{"compound": "freestanding (001)-oriented HfO2 thin film 6 cation layers thick, cut from the ferroelectric orthorhombic Pca2_1 phase", "system": "polar axis c, 1×2 cell, with 2 × (OH⁻ added on the positive face and H⁺ added on the negative face), doped with 1 Ba for Hf and 1 O vacancy per 52 Å² cell, dopants in the outermost cation layer at the polarization's positive face", "method": "PBEsol on r²SCAN+rVV10 geometries", "remark": "not checked against measurements; sensitive to the arrangement of H", "doping-induced change in the vacuum level difference (positive polar surface minus negative polar surface) [eV]": 0.19}
{"compound": "freestanding (001)-oriented ZrO2 thin film 6 cation layers thick, cut from the ferroelectric orthorhombic Pca2_1 phase", "system": "polar axis c, 1×2 cell, with 2 × (OH⁻ added on the positive face and H⁺ added on the negative face), doped with 1 Al for Zr and 1 interstitial H per 53 Å² cell, dopants in the middle layers", "method": "LDA on r²SCAN+rVV10 geometries", "remark": "not checked against measurements; sensitive to the arrangement of H; its sign can depend on which middle layer the dopants took", "doping-induced change in the vacuum level difference (positive polar surface minus negative polar surface) [eV]": 0.14}
{"compound": "freestanding (001)-oriented ZrO2 thin film 6 cation layers thick, cut from the ferroelectric orthorhombic Pca2_1 phase", "system": "polar axis c, 1×2 cell, with 2 × (OH⁻ added on the positive face and H⁺ added on the negative face), doped with 1 Sr for Zr and 1 O vacancy per 53 Å² cell, dopants in the outermost cation layer at the polarization's positive face", "method": "r²SCAN+rVV10", "remark": "not checked against measurements; sensitive to the arrangement of H", "doping-induced change in the vacuum level difference (positive polar surface minus negative polar surface) [eV]": 0.57}